When $\mathrm{Te_{O}}$ in m-HfO$_{2}$ (most favourable atomic arrangement for each defect charge) is calculated with HSE06 (remark: the supercell may bias an open shell's anisotropy; not checked against measurements), the Fermi level above E$_{V}$ at which the stable charge state changes between 0 and -1, for a hydrostatic volume change of -1.5% is 5.416 eV, the Fermi level above E$_{V}$ at which the stable charge state changes between 0 and -1, for a hydrostatic volume change of +1.5% is 5.336 eV, the CTL (0/-1) referenced to the valence band edge, -2% in-plane biaxial strain on (001) is 5.426 eV, the CTL (0/-1) referenced to the valence band edge, +2% in-plane biaxial strain on (001) is 5.348 eV, the defect level E(0/-1) − E$_{v}$, uniaxially stressed along [100] to -1% strain is 5.418 eV and the defect level E(0/-1) − E$_{v}$, uniaxially stressed along [100] to +1% strain is 5.320 eV.
When a Zn atom (bonded to 4 O; 3.60 Å from the defect) at an O vacancy (charge 0; the missing O was bonded to 1 In and 2 Zn; nearest metals In at 1.2 Å, Zn at 2.3 Å, Zn at 2.4 Å, In at 3.0 Å and Zn at 3.1 Å) in amorphous In-Ga-Zn-O (In:Ga:Zn = 2:1:3) is calculated with r2SCAN (remark: not checked against measurements; a learned potential made the glass; includes a lasting rearrangement of the glass; with the core hole its sign may differ), the initial-state chemical shift of the Zn 1s binding energy from its mean in the defect-free film is -0.07 eV and the initial-state Zn 1s core-level shift (CLS) from the same atom's binding energy in the pristine structure is -0.19 eV.
When an O atom (neighbours Ga at 1.82 Å (which has 4 O), Zn at 1.86 Å (3 O), Zn at 1.88 Å (3 O); 3.32 Å from the defect) at an O vacancy (charge 0; the missing O was bonded to 1 In, 1 Ga and 1 Zn; nearest metals In at 1.7 Å, Ga at 1.7 Å, Zn at 2.4 Å, Ga at 3.0 Å and Zn at 3.7 Å) in InGaZnO$_{4}$ (amorphous, low density, 4.75 g/cm³) is calculated with r²SCAN ΔSCF (remark: not checked against measurements; a learned potential made the glass), the O 1s core-level binding energy shift relative to the O average in the defect-free film is 0.29 eV.
When *HCHO → *CH$_{2}$ + *O on t-MoSi$_{2}$(112) (tetragonal phase, Si-terminated) is calculated with r²SCAN+rVV10//rev-vdW-DF2 (remark: not checked against measurements), the reaction energy relative to isolated adsorbed species, without coadsorbate interactions is -0.91 eV.
We ran scalar-relativistic r²SCAN on a neutral Ga atom interacting with a neutral Tl atom in vacuum (lowest electronic state obtained, classical binary collision, repulsive part of the potential only, thallium on gallium at rest, incident energy in the lab frame) (remark: not checked against measurements) and found that its nuclear contribution to the stopping cross section at 393 eV is 720 eV Å², its nuclear contribution to the stopping cross section at 1179 eV is 1410 eV Å², its nuclear contribution to the stopping cross section at 3931 eV is 2640 eV Å² and its nuclear contribution to the stopping cross section at 11794 eV is 4390 eV Å².
We ran r²SCAN+rVV10//rev-vdW-DF2 on Al(CH3CH(CH2)CH3)2(N(CH3)2) adsorbed on Al/Sc-terminated Al3Sc(111) (remark: the same calculation in rev-vdW-DF2 missed its lab check) and found that its E$_{ads}$ (negative if bound) is -2.06 eV and its formation energy ΔE$_{f}$ with respect to solid aluminum and gaseous CH$_{4}$, NH$_{3}$ and H$_{2}$ is 5.57 eV.
When COOH* dissociation to CO* + OH* on NiSi$_{2}$(111)-Si is calculated with harmonic transition-state theory on optB88-vdW//rev-vdW-DF2 (remark: the same calculation in rev-vdW-DF2 missed its lab check on barriers), the decadic logarithm of the forward rate coefficient in s⁻¹ at 200 °C is 6.2, the decadic logarithm of the forward rate coefficient in s⁻¹ at 300 °C is 7.3, the decadic logarithm of the forward rate coefficient in s⁻¹ at 400 °C is 8.1 and the log10 k$_{b}$ (s⁻¹ per site, unit coverages) at 300 °C is 2.2.
We ran r2SCAN on interstitial C at the asymmetric 64° grain boundary (8 -9 1 12)/(3 2 -5 -18) in hcp Ru (site ranked 78 of 106 from the most stable by a learned potential, 0.8 solute atoms per nm²) (remark: it moved off that site as it relaxed) and found that its minimum C–Ru separation is 1.95 Å, its net atomic charge of the C solute from Bader analysis is -0.79 e and its Voronoi polyhedron volume of the C impurity is 10.2 Å³.
We ran transition-state theory on HSE06-D3(BJ)//r²SCAN+rVV10 on the reaction O-H* + O-Hf(NMe2)3* → (O)2Hf(NMe2)2* + HNMe2 (later ligand exchange; following O-H* + Hf(NMe2)4 → O-Hf(NMe2)3* + HNMe2; the grafted Hf is bonded to one O and one OH of the surface) on amorphous Ta2O5 with 4.7 OH per nm² (1.27 nm² cell) (remark: r2SCAN+rVV10 missed its lab check on barriers; one patch of a glass that a learned potential made; the products lie above the transition state) and found that its log k (base 10, s⁻¹) relative to the beginning of the reaction pathway, T = 100 °C is 4.3, its log k (base 10, s⁻¹) relative to the beginning of the reaction pathway, T = 200 °C is 6.1, its log k (base 10, s⁻¹) relative to the beginning of the reaction pathway, T = 300 °C is 7.3 and its log k (base 10, s⁻¹) relative to the beginning of the reaction pathway, T = 400 °C is 8.1.
When N at the Σ3 (111)[1-10] symmetric tilt grain boundary in fcc Rh (one solute atom per 0.75 nm²) is calculated with RPBE (remark: the same calculation in r2SCAN missed its lab check), the segregation energy at the most stable site, relative to an interstitial site in bulk Rh (negative = favorable segregation) is 0.00 eV.
When a free-standing (101) film of 5 cation layers cut from tetragonal (P42/nmc) Hf0.5Zr0.5O2 (indexed on a 3.6 × 3.6 × 5.2 Å cell, Hf and Zr in alternate planes, in-plane lattice relaxed, with areas as cut, bare) is calculated with r²SCAN+rVV10 (remark: not checked against measurements), the specific surface energy (mean of both faces) is 1.35 J/m^2, the energy with respect to the bulk monoclinic (P21/c) phase is 473.6 meV per cation, the energy of the uncleaved crystal above the bulk monoclinic phase (space group P21/c) is 94.9 meV per cation and the absolute difference in E$_{vac}$ between the top and bottom surfaces is 0.14 eV.
We ran PBEsol on CrB-type CaSi [Cmcm] (remark: not checked against measurements) and found that its A$_{FS}$ (sum of spin-up and spin-down) is 12.5 Å⁻², its mean Fermi velocity v$_{F}$ is 4.49 ×10⁵ m/s and its N(E$_{F}$) is 0.463 states/(eV atom).
When polar orthorhombic (Pca21) Hf0.5Zr0.5O2 with S on 6.25% of the anion sites (stress-free, Hf$_{16}$Zr$_{16}$O$_{60}$S$_{4}$ SQS supercell, one configuration) is calculated with r²SCAN+rVV10, the density ρ is 8.110 g/cm3 and the effective polar phonon frequency is 286 cm⁻¹.
We ran PBE0-D3(BJ)/SMD//B3LYP-D4 with 12 explicit outer waters on the reaction of [Sb(OH)$_{4}$]⁻ with C$_{2}$H$_{5}$NO$_{2}$ in water to give [Sb(C$_{2}$H$_{4}$NO$_{2}$)(OH)$_{3}$]⁻ and H$_{2}$O (ligand, in any protonation state: glycinate) (remark: not checked against measurements, and ωB97M-V/SMD's mean absolute error on binding constants is 1.8 log units) and found that its base-10 logarithm of the equilibrium constant at 25 °C is 0.9.
We ran r²SCAN+rVV10 on a 180° wall with an (110) wall plane in the polar o-phase (Pca2_1) of Hf$_{0.5}$Zr$_{0.5}$O$_{2}$ (with the tetragonal pattern reversed and the polar layers in register, cations ordered in planes that alternate along c) (remark: not checked against measurements) and found that its computed band gap E$_{g}$ (of a single domain, on the supercell's k-mesh) is 4.52 eV, its computed band gap E$_{g}$ (with the walls, on the supercell's k-mesh) is 4.54 eV, its valence band edge relative to the single-domain value is -0.02 eV and its conduction band offset relative to a single domain is 0.00 eV.
We ran HISS on a substitutional nitrogen impurity (N_O) in amorphous In-Ga-Zn-O of composition In:Ga:Zn = 5:1:3 (E$_{F}$ = E$_{CBM}$, μ referenced to ½N$_{2}$ and ½O$_{2}$) (remark: a learned potential made the glass; not checked against measurements, and a related check on crystals missed) and found that its site-to-site standard deviation of the formation energy in charge state +1 is 0.47 eV and its site-to-site standard deviation of the formation energy in charge state -1 is 0.44 eV.
We ran rev-vdW-DF2 on SiH$_{3}$I* -> SiH$_{3}$* + I* on PtSi(011) with Si termination, in the b < a < c setting (remark: this method missed its lab check) and found that its forward barrier E$_{a}$,fwd, referenced to the adsorbed reactant is 0.12 eV and its transition-state level on the energy profile, with the gas-phase reactant as zero is -0.36 eV.
When F on O's site in alpha-Al2O3 [R-3c] (charge 0, spin 1/2, about C2 symmetry, nucleus: F with 2 Al at 1.78 Å, part of the defect, 2.5 Å from the atom with the most spin) is calculated with r²SCAN on HSE06 geometries (remark: this charge is never the stable one), the spin-up minus spin-down electron count in the atom's Voronoi cell is 0.163 electrons.
We ran LAK on r²SCAN geometries on a Ga atom (bonded to 5 O; 3.89 Å from the defect) at an O vacancy (charge +2; the missing O was bonded to 4 In; nearest metals In at 2.1 Å, In at 2.2 Å, In at 2.6 Å, In at 2.9 Å and In at 3.5 Å) in amorphous In-Ga-Zn-O (In:Ga:Zn = 2:1:1) (remark: such values missed their lab check; a learned potential made the glass) and found that its gallium-71 quadrupolar coupling C_Q is 2.9 MHz.
When single Zn atom on suspended single-layer 1H-WSe$_{2}$ with one V_Se in the top face (in its most strongly bound position) is calculated with r²SCAN+rVV10, the z − z$_{mid}$, with z$_{mid}$ the mid-plane of the sheet is 1.70 Å, the net atomic charge of Zn from Bader analysis is 0.23 e, the Hirshfeld-partitioned spin magnetization on Zn is 0.23 Bohr magnetons, the total magnetisation is 2 Bohr magnetons and the shortest Zn–W interatomic distance is 2.60 Å.
When Si3Ge (P-4m2) with As on 3.12% of the Ge sites (3.8×10²⁰ cm⁻³) (ordered alloy, periodic array of neutral dopants, at the undoped r2SCAN lattice, no spin-orbit coupling) is calculated with LAK on r²SCAN geometries (remark: the same calculation in HSE06 missed its lab check; the sampled k-points may miss some valleys), the E$_{F}$ − E$_{V}$ is 1.135 eV, the conduction-electron optical mass m$_{opt}$ is 0.438 m_0 and the unscreened Drude plasma energy is 1.09 eV.
When atomic nitrogen adsorbed as a layer on Al-terminated NiAl(100) (cell cross-section 1.0 nm^2) is calculated with optB88-vdW//rev-vdW-DF2 (remark: not checked against measurements; lies above a mixture of thinner and denser layers in rev-vdW-DF2), the integral formation energy per adsorbate at 6.0 nm⁻², referred to gaseous N$_{2}$ is -1.53 eV, the integral formation energy per adsorbate at 8.0 nm⁻², referred to gaseous N$_{2}$ is -1.55 eV and the integral formation energy per adsorbate at 10.0 nm⁻², referred to gaseous N$_{2}$ is -1.51 eV.
When C in place of one Si atom 5.1 Å below the Si-terminated C49-TiSi2(021) surface (axes a < c < b) is calculated with rev-vdW-DF2 (remark: this method missed its lab check on pure metals; the real surface would probably be partly covered by its own adatoms), the energy cost of replacing one silicon atom by carbon, relative to gaseous CH$_{4}$ less 2 H$_{2}$ and to solid silicon is 4.04 eV.
We ran HSE06-D3//r²SCAN+rVV10 on adsorbed NH$_{3}$ on β-Si$_{3}$N$_{4}$(0001) terminated with 6.0 Cl plus 6.0 NH per nm² (associative (non-dissociative) adsorption at 0.67 nm⁻²) (remark: not checked against measurements) and found that its adsorption energy E$_{ads}$ (negative = exothermic) is -0.18 eV.
When a Ga dangling bond (backed by three N) with added H near the interface of SiO2 on the polar faces of GaN (0.7 Å into the GaN from interface 1, the Ga face, (0001), of GaN against SiO2) is calculated with r2SCAN (remark: one site in one model; a lower structure may be missing; not checked against measurements), the binding energy of H relative to a free H atom (positive if bound), charge state 0 before and after binding is 3.38 eV, the E$_{b}$ vs. free H atom (E$_{F}$ = E$_{V}$ of GaN, positive when bound) is 1.07 eV, the binding energy with respect to free atomic hydrogen for a mid-gap Fermi level in GaN (positive means favourable) is 2.25 eV and the binding energy with respect to free atomic hydrogen for a Fermi level at the GaN conduction-band edge (positive means favourable) is 3.38 eV.
When the adsorbed product of the step O-HfCl3* + glycol → O-HfCl2(OCH2CH2OH)* + HCl (earlier: HfCl4 binds at O-H and loses Cl as HCl) on SiO$_{2}$(101) (α-cristobalite, single SiOH: 4.9 nm⁻²) (0.61 nm⁻² coverage) is calculated with r²SCAN on r²SCAN+rVV10 geometries (remark: the product may have lower forms), the vacuum-level shift upon adsorption (vs. the adsorbate-free surface) is -0.45 eV.
When $\mathrm{As_{S}}$ in hexagonal CdS (under the most favourable growth conditions for the dopant, Δμ_As = -0.1 eV and Δμ_S = -1.38 eV relative to the elemental phases) is calculated with r²SCAN+rVV10 with HSE06 band edges (remark: not checked against measurements), the formation energy at the VBM for charge state +3 is 0.27 eV, the formation energy at the VBM for charge state +2 is 0.73 eV, the formation energy at the VBM for charge state +1 is 0.93 eV, the formation energy at the VBM for charge state -1 is 2.36 eV and the defect formation enthalpy with the Fermi energy at midgap is 1.24 eV.
When a supported Au_2 cluster on a single layer of MoS$_{2}$ (lowest in energy among the heaped or upright isomers) is calculated with r²SCAN+rVV10, the r$_{min}$(Au-Au) within the cluster is 2.48 Å, the shortest distance to a surface S atom is 2.25 Å, the overall charge state of the cluster from Bader charge analysis is -0.11 e, the Hirshfeld net spin population N↑ − N↓ of the cluster is 0.0 Bohr magnetons and the energy to detach the cluster from the support with its shape held frozen (positive if bound) is 1.53 eV.
When Rh(CH$_{2}$CHCH$_{2}$)(CO)* dissociation into Rh(CO)* and CH$_{2}$CHCH$_{2}$* on the Al/Rh-terminated RhAl(110) surface is calculated with harmonic transition-state theory on RPBE//rev-vdW-DF2 (remark: close to its periodic image, so may depend on the cell's size), the decadic logarithm of the forward rate coefficient in s⁻¹ at 200 °C is -0.7, the decadic logarithm of the forward rate coefficient in s⁻¹ at 300 °C is 1.6, the decadic logarithm of the forward rate coefficient in s⁻¹ at 400 °C is 3.2 and the log10 k$_{b}$ (s⁻¹ per site, unit coverages) at 300 °C is 5.8.
When Si(nPr)Cl3 adsorbed on Mo(110), with half a layer of O in threefold hollows (2×1) (coverage 0.89 per nm², intact) is calculated with r²SCAN+rVV10 (remark: not checked against measurements; at best metastable, as a reacted form is lower in r2SCAN+rVV10), the adsorption energy E$_{ads}$ (negative = exothermic) is -0.84 eV.
When adsorbed AlH$_{2}$Cl on W(110) is calculated with rev-vdW-DF2 (remark: this method missed its lab check; some starts fell apart, so it may be short-lived), the E$_{ads}$ (negative if bound) is -3.38 eV and the formation energy, ΔE$_{form}$, using solid Al, HCl gas and H$_{2}$ gas as references is -3.56 eV.
We ran scalar-relativistic r²SCAN on a neutral Mo atom interacting with a neutral W atom in vacuum (lowest-energy electronic state found) and found that its excitation energy from the lowest to the next electron configuration found at 1.5 Å is 0.81 eV.